1. Zr6CN in P-31c, neutral N-site vacancy, relative to the pure elements, supercell of 32 atoms: r²SCAN+SOC formation enthalpy 4.24 eV
2. PtPd3Te8 in C2/m, neutral Pt on the Pd site (site 1 of 2), relative to the pure elements, supercell of 36 atoms: HSE06 hybrid DFT (remark: doubtful: it includes the strain energy of another functional's geometry) formation enthalpy -0.30 eV
3. CaMg6In4 in P-6m2, neutral In-site vacancy (6-fold site), relative to the pure elements, supercell of 33 atoms: SCAN+rVV10 (remark: doubtful: it includes the strain energy of another functional's geometry) formation enthalpy 1.22 eV
4. Ir3Rh5 in Pmm2, neutral Rh-site vacancy (site 2 of 4), 32-atom supercell, Rh-rich conditions: r2SCAN meta-GGA formation enthalpy 1.77 eV
5. Ga4Al3N3P4 in Cm, neutral Al vacancy (next to 1 N), 42-atom cell, from the pure elements: r2SCAN meta-GGA formation enthalpy 3.94 eV
6. PdV2S2Se4 in C2/m, neutral vanadium-site vacancy, relative to the pure elements, supercell of 27 atoms: r²SCAN+rVV10 formation enthalpy 4.66 eV
7. WVS2Se2 in P3m1, neutral Se-site vacancy (site 2 of 4), relative to the pure elements, supercell of 36 atoms: r2SCAN meta-GGA (remark: doubtful: it includes the strain energy of another functional's geometry) formation enthalpy 2.71 eV
8. Ca2SnS4 in Ama2, neutral S self-interstitial, relative to the pure elements, supercell of 28 atoms: GGA-PBEsol formation enthalpy 0.81 eV
9. TaW4Mo3 in Pmmm, neutral Mo-on-Ta antisite, 32-atom cell, from the pure elements: r2SCAN meta-GGA formation enthalpy 0.29 eV
10. SrLa2Ag2Al7 in C2/m, neutral Al-site vacancy (6-fold site), relative to the pure elements, supercell of 36 atoms: GGA-PBEsol formation enthalpy 2.14 eV
11. AgCuS in Cmcm, neutral Ag-site vacancy, relative to the pure elements, supercell of 24 atoms: optB86b-vdW (remark: doubtful: it includes the strain energy of another functional's geometry) formation enthalpy -0.06 eV
12. B2 RhGa in Pm-3m, neutral Rh on the Ga site, 32-atom supercell, Rh-rich conditions: OFR2 (remark: doubtful: it includes the strain energy of another functional's geometry) formation enthalpy 0.20 eV